Simulation summary

PET-OMat-S (machine-learned potential) run on Nb5Mn (space group Cmmm) finished: bulk modulus B = 180 GPa